PBEsol on HSE06 geometries run on corundum (Al2O3), chlorine–chlorine complex (Cl_O–Cl_O), charge +1, spin 1/2, about C1 symmetry, nucleus: O with 4 Al at 1.84 to 1.97 Å, 2.6 Å from the atom with the most spin (remark: this charge is never the stable one) finished: isotropic ¹⁷O hyperfine coupling a = -129 MHz, axial ¹⁷O hyperfine coupling b (A∥ = a + 2b) = -11.0 MHz, quadrupole coupling eQVzz/h of ¹⁷O = 1.79 MHz, net spin on the atom (in its Voronoi cell) = 0.094 electrons
harmonic transition-state theory on optB88-vdW//rev-vdW-DF2 run on reaction Mo((CH3)3CN)(N(CH3)2)2* → Mo(N(CH3)2)2* + (CH3)3CN* on Mo/Si-terminated tetragonal MoSi2(110) (remark: the same calculation in rev-vdW-DF2 missed its lab check on barriers) finished: log10 of the forward rate constant in s⁻¹ (200 °C) = 1.5, log10 of the forward rate constant in s⁻¹ (300 °C) = 3.6, log10 of the forward rate constant in s⁻¹ (400 °C) = 5.0, log10 of the backward rate constant in s⁻¹ (300 °C, per site at unit coverages) = -2.8
r²SCAN on r²SCAN+rVV10 geometries run on clean Ru(0001) surface, Ru atom (in C14H18Ru; bonded to H and 6 C, and to 3 Ru of the surface) of reacted Ru(EtCp)2 (rearranged), 0.99 nm⁻² coverage (remark: other products may be lower) finished: Bader charge of Ru (ground state) = 0.49 e, Bader charge of Ru (with the core hole, counting its charge) = 0.15 e, adsorbate's gain of Bader electrons with the core hole (which overstates the charge transfer) = 1.04
r²SCAN+rVV10 run on Zn at the coincidence interface of Ru(0001) with two sheets of graphene, substituting on the most compressed Ru site, one solute atom per 0.82 nm², matched at 13:16 surface cells, rotated by 13.9°, graphene strained by -1% and -1% (remark: not checked against measurements; an idealized interface, with no sites tried inside the graphene) finished: segregation energy from a substitutional site in bulk Ru (negative if bound) = -0.70 eV
PBEsol on HSE06 geometries run on 4H-SiC, magnesium–silicon complex (Mg_Si–Si_C), 4H polytype, charge +1, spin 1/2, on the hexagonal site of Si and the quasi-cubic site of C, about Cs symmetry, nucleus: C with 4 Si at 1.88 to 1.90 Å, 3.24 Å from the atom with the most spin, mean of 2 alike (remark: this charge is never the stable one) finished: isotropic ¹³C hyperfine coupling a = 17.5 MHz, axial ¹³C hyperfine coupling b (A∥ = a + 2b) = 6.02 MHz, net spin on the atom (in its Voronoi cell) = 0.059 electrons
ωB97M-V//ωB97X-D3(BJ) run on gas-phase ligand-exchange reaction WHBr4 + SiH4 → WH2Br3 + SiH3Br (remark: not checked against measurements; strong spin-orbit coupling is left out) finished: reaction enthalpy at 298 K = -8.8 kJ/mol, Gibbs energy of reaction at 100 °C and 1 bar = -21.2 kJ/mol, Gibbs energy of reaction at 200 °C and 1 bar = -25.0 kJ/mol, Gibbs energy of reaction at 300 °C and 1 bar = -29.1 kJ/mol, Gibbs energy of reaction at 400 °C and 1 bar = -33.2 kJ/mol
r²SCAN molecular dynamics run on (100) germanium substrate, originally bare with buckled dimers in a p(2×2) pattern, that has taken up 6.3 × 10¹⁴ Cl atoms cm⁻², recoil ejection of GeCl from the surface, 6.591 eV of recoil energy imparted along the outward normal to the entire GeCl moiety, attached via 3 Ge–Ge bonds with its Ge lying 2.03 Å beneath the topmost atom, 1.28 nm² simulation cell, 0 K, single run finished: kinetic energy of the GeCl along the normal (at 166.52 fs) = 1.04 eV, kinetic energy of the GeCl along the normal (at 202.25 fs) = 0.83 eV
DFT (PBEsol) run on hydroxylated monoclinic HfO2(-111) slab carrying 2.3 bridging and 2.3 terminal OH groups per square nanometer, band of the bend of OH bonded to two Hf (the higher in wavenumber of 2 such; one mode per cell) at the reacting site before the step O-H* + InMe3 → O-InMe2* + CH4, computational cell 1.3 nm² in area (remark: not checked against measurements; rough, from few k-points) finished: infrared intensity (per cell, summed over both in-plane directions) = 120 km/mol
HSE06 on r²SCAN geometries run on amorphous InGaZnO_x (In/Ga/Zn molar ratio 1/4/1), O atom (neighbours Ga at 1.86 Å (which has 4 O), In at 2.07 Å (5 O), In at 2.08 Å (6 O); 2.48 Å from the defect) at interstitial H (charge -1; as H on metal; nearest metals In at 1.7 Å, Ga at 2.6 Å, In at 2.7 Å, Ga at 2.8 Å and Zn at 2.8 Å) (remark: such values missed their lab check; a learned potential made the glass; usually not the lowest form at this charge) finished: quadrupole coupling C_Q of ¹⁷O = 6.11 MHz, field-gradient asymmetry η = 0.45
r²SCAN-D4//ωB97X-D3(BJ) run on gas-phase metathesis [Cu(acac)2] + Al(C2H5)3 → [Cu(C2H5)(acac)] + Al(C2H5)2(acac), acac: acetylacetonate (remark: not checked against measurements; a far lower saddle may exist) finished: transition-state enthalpy at 298 K (relative to the separated reactants, doublet path, step 2 of 2) = -79.9 kJ/mol
PBE0-D3(BJ)//ωB97X-D3(BJ) run on gas-phase dissociative electron attachment e⁻ + BCl2(hmds) → BCl(hmds) + Cl⁻, hmds: bis(trimethylsilyl)amido (remark: not checked against measurements) finished: thermochemical threshold energy at 0 K = 1.34 eV
r2SCAN meta-GGA run on H-decorated regular Ge-Ge bond near the GeO2/Ge(001) interface, distance from interface 1 into the Ge: 1.1 Å (remark: one site in one model; the passivant doesn't stay bonded at the defect; not checked against measurements) finished: binding energy (positive if bound) relative to a free H atom (Fermi level at the VBM of Ge) = 2.28 eV
TASK on r²SCAN geometries run on F-43m CdTe containing 4.5×10²⁰ cm⁻³ of I_Te defects (3.12% of Te sites), without spin-orbit coupling, r2SCAN+rVV10 cell size and shape kept as before doping, periodically spaced neutral dopants (remark: not checked against measurements) finished: number of free electrons per dopant = 1
HSE06 on r²SCAN geometries run on F-43m AlP containing 7.6×10²⁰ cm⁻³ of C_P defects (3.12% of P sites), periodically doped with neutral impurities, r2SCAN cell parameters from before doping, excluding SOC (remark: not checked against measurements) finished: shift of the valence band edge on doping (aligned at the host's cores) = 0.099 eV, spectral weight kept by the valence band edge = 99 %, share of the valence band edge on C = 2.1 %, shift of the conduction band edge on doping (aligned at the host's cores) = 0.064 eV, spectral weight kept by the conduction band edge = 99 %, share of the conduction band edge on C = 0.7 %
r2SCAN meta-GGA run on GaAs in F-43m, B on Ga's site at the As core of the 30° Shockley partial, Burgers vector 1/6⟨112⟩, line along ⟨110⟩, glide plane (111), core structure: glide set, with its core atoms paired along the line, one defect per 16.0 Å of line (remark: this method missed its lab check in Si) finished: binding energy to the dislocation (positive if they attract, Fermi level 0.1 eV above the valence band) = 0.31 eV, binding energy to the dislocation (positive if they attract, Fermi level 0.65 eV above the valence band) = 0.31 eV
LAK on r²SCAN geometries run on amorphous In-Zn-O with In:Zn = 1:1, In atom (bonded to 6 O; 3.64 Å from the defect) at an O vacancy holding one H (charge +1; as H on metal; the missing O was bonded to 2 In and 2 Zn; nearest metals Zn at 1.9 Å, In at 2.1 Å, In at 2.2 Å, Zn at 2.3 Å and Zn at 3.0 Å) (remark: such values missed their lab check, which had only other elements; a learned potential made the glass) finished: quadrupole coupling C_Q of ¹¹⁵In = 144 MHz
r²SCAN+rVV10 run on a shorted capacitor of wurtzite AlN (0001) between Ru(0001) electrodes, 8 cation planes thick, hcp Ru strained to fit the film, abrupt single-domain model, with 2/3 N added for each outermost cation at its top interface, polarized toward the top interface (remark: not checked against measurements) finished: out-of-plane electric field in the film (negative if it opposes the polarization) = -0.6 MV/cm
r²SCAN+rVV10 run on OH-terminated α-cristobalite SiO2(101), 4.9 single SiOH/nm², reaction O-Ti(C5H5)(NMe2)2* + O3 → O-Ti(NMe2)2(C5H5O3)* (oxidant's insertion; following O-H* + TiCp(NMe2)3 → O-Ti(C5H5)(NMe2)2* + HNMe2; the grafted Ti is bonded to one O of the surface), slab model with a 1.63 nm² lateral cell finished: length of the new C-O bond in the product (shorter of two) = 1.45 Å, length of the new C-O bond in the product (longer of two) = 1.46 Å
LAK on r²SCAN geometries run on amorphous In-Ga-O with In:Ga = 3:1, O atom (bonded to 3 In; to 4 In without the defect; 2.68 Å from the defect) at an O vacancy (charge 0; the missing O was bonded to 4 In; nearest metals In at 1.7 Å, In at 2.2 Å, In at 2.4 Å, In at 2.8 Å and In at 3.3 Å) (remark: such values missed their lab check; a learned potential made the glass; it may ionize in a larger cell) finished: quadrupole coupling C_Q of ¹⁷O = 2.86 MHz
LAK ΔSCF on r²SCAN geometries run on amorphous In-Zn oxide (In:Zn = 2:1), In atom (neighbours O at 2.01, 2.01, 2.05 and 2.08 Å; nearest metal In at 3.06 Å; 2.52 Å from the defect) at an O vacancy (charge +2; the missing O was bonded to 4 In; nearest metals In at 2.4 Å, In at 2.5 Å, In at 2.5 Å, In at 2.7 Å and Zn at 3.5 Å) (remark: not checked against measurements; a learned potential made the glass; without the cell's charged background, about 0.2 eV higher per unit of positive charge) finished: core-level In 3d binding-energy shift (relative to its element's mean in the defect-free film) = -0.03 eV
ωB97M-V/C-PCM//B3LYP-D4 run on wet-etch step in which aqueous OH⁻ and N(CH3)4⁺ together break the Si-O bond of the SiO2 model Si(OH)F2-OSi(OH)3, associative mechanism, 3 additional explicit waters, preformed etchant complex at 1 mol/L (remark: this method missed its lab check) finished: Gibbs energy of the reactant complex relative to the separated reactants (25 °C) = -63.1 kJ/mol, Gibbs energy of the first intermediate relative to the separated reactants (adduct, 25 °C) = -24.1 kJ/mol, Gibbs energy of the second transition state relative to the separated reactants (2 H transfers, 25 °C) = -23.8 kJ/mol, Gibbs energy of the second intermediate relative to the separated reactants (adduct, 25 °C) = -94.4 kJ/mol, Gibbs energy of the third transition state relative to the separated reactants (Si-O breaks, 25 °C) = -24.8 kJ/mol, Gibbs energy of the product complex relative to the separated reactants (25 °C) = -52.5 kJ/mol
RPBE on r²SCAN+rVV10 geometries run on polar Pca2_1 Hf0.5Zr0.5O2(111) slab between the (0001) faces of two ruthenium electrodes shorted together, 6 cation planes thick, ordered alloy, hcp Ru strained to fit the film, abrupt single-domain model, polarization counted from cubic fluorite, with Ge in place of all the outermost cations at its top interface, polarized toward the top interface (remark: not checked against measurements; the film became distorted at an interface) finished: out-of-plane electric field in the film (negative if it opposes the polarization) = 3.0 MV/cm
B3LYP-D4/C-PCM run on second transition state in the aqueous oxidation of the Si-As bond of SiH2(OH)-AsH2 (a cluster model of arsenic-doped silicon) by H2O2 with F⁻, 3 further explicit waters, etchant at 1 mol/L, its parts already together, multistep oxidation; at this point: Si-As breaks finished: Si-As distance (bond to the leaving group) = 3.104 Å, magnitude of the imaginary frequency = 72 cm-1
r2SCAN meta-GGA run on Ti5Si3 in P63/mcm, no. 193, gallium diffusion via vacancies, at a Ti lattice site with a paired Ti vacancy, rich limits bounded by the pure elements or by spontaneously forming vacancies, no competing compounds included (remark: this method missed its lab check; an upper bound; diffusion in real samples may be far faster) finished: activation energy of diffusion with equilibrium vacancies (Ti-rich) = 5.12 eV, activation energy of diffusion with equilibrium vacancies (Si-rich) = 3.82 eV
RPBE//rev-vdW-DF2 run on reaction Ta(NH3)Cp(CO)3* → Ta(NH3)Cp(CO)2* + CO* on N-terminated ε-TaN(10-11) (remark: this method puts whole depositions too far uphill; a bond is so stretched that an adsorbate may be little more than its pieces; a pose with a barely broken bond is lower) finished: reaction energy (each species adsorbed separately) = -1.57 eV
r²SCAN on HSE06 geometries run on C in Fd-3m, N on C's site next to a vacancy of C, charge 0, spin 1/2, about Cs symmetry, nucleus: C with 4 C at 1.53 to 1.55 Å, 2.42 Å from the atom with the most spin, mean of 2 alike, the lower in isotropic coupling's size of 2 such (remark: may be spin-contaminated) finished: net spin on the atom (in its Voronoi cell) = 0.039 electrons
DD-PBE0 on r²SCAN geometries run on an extra Ti atom in amorphous La2O3, charge +4, Fermi level at mid-gap, mean over cells' lowest sites (remark: not checked against measurements; a learned potential made the glass; the glass settled further in some cells; this method may prefer other sites) finished: solution energy (against a free Ti atom) = -10.59 eV
PBEsol on HSE06 geometries run on AlN, sodium-on-aluminum substitution (Na_Al), charge 0, spin 1, about Cs symmetry, nucleus: Al with 4 N at 1.87 to 1.88 Å, 1.88 Å from the atom with the most spin, mean of 2 alike (remark: the isotropic part lacks core polarization) finished: isotropic ²⁷Al hyperfine coupling a = -10.9 MHz, axial ²⁷Al hyperfine coupling b (A∥ = a + 2b) = 0.35 MHz
RPBE at r²SCAN's lattice run on A-La2O3, yttrium–oxygen complex (Y_La–O_i), charge 0, at a 6-fold site of O, C1 symmetry, local vibrational mode: the only one, mainly a stretch of O-O (remark: its lab check passed, but had no case like this) finished: harmonic wavenumber = 880 cm-1
DFT (PBEsol) run on W substituting for Ni at the coincidence interface of NiAl(110) with Ru(0001), one solute atom per 0.93 nm², matched at 8:15 surface cells, rotated by 30°, Ru strained by -0.2% and -2.2% (remark: the same calculation in r2SCAN missed its lab check; an idealized interface, with no sites tried inside the Ru; the conductor would break within itself first) finished: Rice-Wang change in the work of separation per solute atom (negative if embrittling) (solute on the NiAl fracture surface) = 0.89 eV
r2SCAN meta-GGA run on single interstitial Mo atom in a-MgSiO3, q = +1 e, Fermi level in mid-gap, arithmetic mean over the global-minimum sites of the cells (remark: not checked against measurements; a learned potential made the glass; the glass settled further in some cells) finished: solution energy (against bulk Mo) = 3.03 eV, solution energy (against a free Mo atom) = -2.58 eV
RPBE at r²SCAN's lattice run on zinc-blende SiGe, phosphorus-on-germanium substitution (P_Ge), ordered alloy phase, tetrahedral (Td) center, charge state +1 finished: mean distance from P to 4 Si neighbours (for the defect's P, 64-site cell, one k-point) = 2.356 Å